We ran vdW-DF2 on Sc4Rh5In intermetallic [P4/mmm] (remark: doubtful: it includes the strain energy of another functional's geometry) and found that its ΔHf is -0.88 eV atom⁻¹. When In-site Ti (Ti_In) in InGaAlSb3 (indium gallium aluminum antimonide) [P2] (1 in 4) is calculated with r2SCAN, the calculated maximum gap around the Fermi energy is 0.482 eV and the calculated energy separation between the highest filled and lowest empty states is 0.482 eV. When S substituting for O (3-fold site) in Zr3GeO8 [Fmm2] (1 in 16) is calculated with r2SCAN, the substitutional energy is 5.03 eV. When Ba2Pt5Au5 [Pmmm] is calculated with LDA, the DOS within ~0.4 eV of EF is 0.468 states/eV per atom. When N-site As (As_N) (next to 2 Ga and 2 In) in ordered In0.2Ga0.8N [Imm2] (1 in 15) is calculated with LDA (remark: doubtful: it includes the strain energy of another functional's geometry), the substitutional energy is 3.00 eV. We ran HSE06 on the (0001) surface of CdO [P63/m] (5.6 Å film) and found that its calculated band gap is 2.36 eV. Measurements on bulk CdO (phase not stated) find a band gap of 0.84 eV (100 K, indirect, thermoreflectance). We ran HISS on Nb6InS8 (niobium indium sulfide) [P3] and found that its DOS within ~0.4 eV of EF is 0.135 states/eV per atom. When PdAu6Sn intermetallic [P-6m2] is calculated with HSE06, the DOS within ~0.4 eV of EF is 0.256 states/eV per atom. When a sheet of InPbClI2 [Cmcm] (2 layers) is calculated with rVV10 (remark: doubtful), the orientationally averaged effective hole mass (harmonic average) is 0.569 m₀. We ran PBEsol on a neutral Y self-interstitial (Y_i) in Y8InSn5 intermetallic [I-4] (28-atom cell) (remark: doubtful: the average over energy may be far from the value at the Fermi level itself, and can even change the other way) and found that its DOS within ~0.4 eV of EF is 0.658 states/eV per atom. We ran SevenNet-0 (machine-learned potential) on LaUAs2 (lanthanum uranium arsenide) [P4/mmm] and found that its volume per atom is 26.9 Å³ per atom. We ran PET-OMat-S+D3(BJ) (machine-learned potential) on S-site Te (Te_S) (site 3 of 3) in Zr2SnS6 (zirconium tin sulfide) [P-3m1] (1 in 24) and found that its substitutional energy is 1.30 eV. We ran r2SCAN on Pb substituting for Ge in FeAl6Ge2 [P31m] (1 in 12) (remark: doubtful: the cells may differ in a second way, such as a distortion that only some of them made, so their differences needn't come from the stated change) and found that its ⟨dNN⟩ (dopant site, 9-fold coordination) is 2.925 Å. When Ga-site Rh (Rh_Ga) (site 1 of 2) in epsilon-GaSe (1 in 16) is calculated with HSE06+D3(BJ) (remark: doubtful), the total spin magnetic moment of the cell is 0.500 μ_B and the max. atomic spin moment ms is 0.293 μ_B. When Be substituting for Ir in IrGe4 [P3121] (1 in 6) is calculated with r²SCAN+SOC, the DOS within ~0.4 eV of EF is 0.263 states/eV per atom. When Li2HCl [R-3m] is calculated with PET-OMat-S+D3(BJ) (machine-learned potential), the Voigt–Reuss–Hill shear modulus is 23.93 GPa, the E_VRH is 58.66 GPa, the C11 is 78.20 GPa, the C12 is 28.55 GPa, the C13 is 10.44 GPa and the C33 is 69.04 GPa. When the (10-11) facet of Nb3W2Mo2 intermetallic [R-3m] (7.7 Å film) is calculated with r2SCAN, the DOS within ~0.2 eV of EF is 0.841 states/eV per atom. When ordered InSbSe1.5Te1.5 [P1] is calculated with r²SCAN+D3(BJ) (remark: doubtful: it includes the strain energy of another functional's geometry), the ΔHf is -0.34 eV atom⁻¹. We ran HSE06 on Ru-site Au (Au_Ru) in NbRuNiAl intermetallic [F-43m] (1 in 8) and found that its DOS within ~0.4 eV of EF is 0.625 states/eV per atom. When the neutral Hf vacancy (V_Hf) in hafnon (HfSiO4) (36-atom cell, from the pure elements) is calculated with r2SCAN, the E_f is 19.57 eV. We ran TM on a (100) film of VRh2 intermetallic (about 10 Å thick, with Pt for the outermost Rh) and found that its work function φ is 4.82 eV. When Fe5Co2Ni intermetallic [Pm] is calculated with r2SCAN, the DOS within ~0.4 eV of EF is 0.601 states/eV per atom, the spin polarisation of the electronic states near the Fermi level is -55.93 % and the max. atomic spin moment ms is 2.905 μ_B. When the (001) facet of La2PtPd2 intermetallic [Immm] (4.0 Å film) is calculated with r2SCAN, the DOS within ~0.2 eV of EF is 1.014 states/eV per atom. When Cd-site Bi (Bi_Cd) (site 4 of 5) in Cd5HgTe6 (cadmium mercury telluride) [P1] (1 in 10) is calculated with HSE06 (remark: doubtful: this method may have relaxed the cell to another structure than the given one), the calculated maximum gap around the Fermi energy is 0.924 eV. We ran r2SCAN on the (010) surface of Y2Rh2In [Immm] (8.7 Å film) and found that its work function φ is 3.69 eV. When a neutral Sc antisite on the Ni site (Sc_Ni) (11-fold site) in YSc3Ni4 intermetallic [R-3m] (32-atom cell) is calculated with r2SCAN, the average outward displacement of the defect's nearest neighbors is 0.092 Å and the maximum change in position of a host atom is 0.335 Å. We ran r²SCAN+rVV10 on Ti substituting for Cr in HfCrRuAl [F-43m] (1 in 8) and found that its substitutional energy is 0.60 eV. When the neutral Ir vacancy (V_Ir) in BaPtIrGe2 (barium platinum iridium germanide) [I-4m2] (25-atom cell, from the pure elements) is calculated with r2SCAN (remark: doubtful: it includes the strain energy of another functional's geometry), the E_f is 0.87 eV. When a neutral Sn vacancy in CaSn2Sb [P4/mmm] (32-atom cell, from the pure elements) is calculated with MACE-MPA-0 (machine-learned potential), the E_f is 0.23 eV. When In2GaP2Sb [Imm2] is calculated with PET-OMat-S (machine-learned potential), the wavenumber of the lowest-lying optical phonon at the Brillouin zone centre (negative if imaginary) is 60.56 1/cm. When MoReS3Te [Pmn21] is calculated with r²SCAN+D3(BJ)-ATM, the ΔHf is -0.56 eV atom⁻¹. We ran r2SCAN on a (001) film of Hf2IrPd intermetallic (about 9 Å thick (on the ordered crystal's own axes), with Ni for the outermost Ir) and found that its DOS within ~0.2 eV of EF is 0.802 states/eV per atom.